First-principles data

Q: What does HSE06 on r²SCAN geometries give for an O atom (bonded to 1 Ga and 3 Zn; 3.93 Å from the defect) at interstitial H (charge -1; as H on metal; nearest metals Zn at 1.6 Å, Zn at 1.8 Å, Zn at 3.0 Å, Zn at 3.0 Å and Zn at 3.2 Å) in amorphous ternary oxide containing gallium and zinc in a mole ratio of 1 to 5 (remark: such values missed their lab check; a learned potential made the glass; usually not the lowest form at this charge; the sign means little, as η is near 1)?
A: The ¹⁷O QCC (C_Q) is 2.64 MHz.

Task: estimate the HSE06 on r²SCAN geometries result for an O atom (bonded to 2 Ga and 1 Zn; 2.92 Å from the defect) at interstitial H (charge -1; as H on metal; nearest metals Ga at 1.5 Å, Ga at 2.6 Å, Ga at 2.8 Å, Ga at 3.4 Å and Zn at 3.4 Å) in amorphous 1:2:1 indium-gallium-zinc oxide (remark: such values missed their lab check; a learned potential made the glass; usually not the lowest form at this charge; includes a lasting rearrangement of the glass).
Answer: ¹⁷O QCC (C_Q) -5.67 MHz